{"formula": "Rb2Pr2USe6", "sg": "C2/m", "xc": "r²SCAN+rVV10", "remark": "4f levels left out", "computed E_gap [eV]": 0.9}
{"formula": "rhombohedral Zn₂MnWO₆", "sg": "R3", "xc": "hybrid DFT (HSE06)", "computed E_gap [eV]": 3.1}
{"formula": "Li3Sr2NbN4", "sg": "Pnnm", "xc": "DFT (r2SCAN)", "computed E_gap [eV]": 2.5}
{"formula": "C6H10N3O11P2Tb", "sg": "C2/c", "xc": "hybrid DFT (HSE06)", "remark": "4f levels left out", "computed E_gap [eV]": 4.9}
{"formula": "tetragonal MgHfAu₂", "sg": "P4/mmm", "xc": "DFT (r2SCAN)", "computed E_gap [eV]": 0.0}
{"formula": "cubic Hf₂RuRh", "sg": "Fm-3m", "xc": "DFT (r2SCAN)", "computed E_gap [eV]": 0.0}
{"formula": "monoclinic CoCr₂Se₄", "sg": "C2/m", "xc": "hybrid DFT (HSE06)", "computed E_gap [eV]": 1.3}
{"formula": "K3Ti2NbO8", "sg": "P-3m1", "xc": "hybrid DFT (HSE06)", "computed E_gap [eV]": 4.1}